DFT results

We ran r2SCAN+rVV10 on the etch step CF3I(g) → CF3 (on 1 Ga) + I (on 1 Ga), where the CF3 is held only through its F, with no bond from its C to the surface (CF3I breaking its C-I bond) on unpassivated GaN(10-10) surface (0.99 nm² slab model) and found that its I-C distance at the transition state (a bond that the reaction breaks) is 3.21 Å.